First-principles data

Sc$_4$Bi$_3$Te (#65) was studied in Meep, on r2SCAN, where its wire grid's extinction ratio at 193 nm equals 18.5 dB and its wire grid's transmittance at 193 nm equals 28 %.

Within Meep, on r2SCAN+rVV10, PrRhIn$_4$ (#51) is found to have a wire grid's extinction ratio at 193 nm of 12.5 dB and a wire grid's transmittance at 193 nm of 28 %.

Lu2(CN2)3 (R32) was studied in Meep, on r2SCAN with the gap of HSE06, where its wire grid's extinction ratio at 193 nm equals 26.0 dB and its wire grid's transmittance at 193 nm equals 33 %.

Y5Ge2O12 (C2/m) was studied in Meep, on r2SCAN, where its wire grid's extinction ratio at 193 nm equals 8.6 dB and its wire grid's transmittance at 193 nm equals 55 %.

BaPtSn$_2$ (#63) was studied in Meep, on r2SCAN, where its wire grid's extinction ratio at 193 nm equals 16.8 dB and its wire grid's transmittance at 193 nm equals 28 %.

3C-SiC (#216) (gap: G0W0, wavelength: 193, period: 100, width: 30, height: 150) was studied in Meep, on r2SCAN with the gap of G₀W₀@r2SCAN, where its wire grid's extinction ratio at 193 nm equals 3.5 dB and its wire grid's transmittance at 193 nm equals 3 %.

Within Meep, on r2SCAN with the gap of HSE06, CaB$_2$C$_2$ (#140) is found to have a wire grid's extinction ratio at 193 nm of 19.6 dB and a wire grid's transmittance at 193 nm of 38 %.